Compound	System	Method	Remark	Quadrupole coupling C_Q of ¹⁷O [MHz]
low-density amorphous InGaZnO4 (5.53 g/cm³)	O atom (bonded to 2 In and 1 Ga; 2.23 Å from the defect) at an O vacancy (charge +2; the missing O was bonded to 2 In, 1 Ga and 1 Zn; nearest metals Ga at 2.0 Å, Zn at 2.0 Å, In at 2.2 Å, In at 2.7 Å and In at 2.8 Å)	HSE06 on r2SCAN geometries	such values missed their lab check; a learned potential made the glass	7.02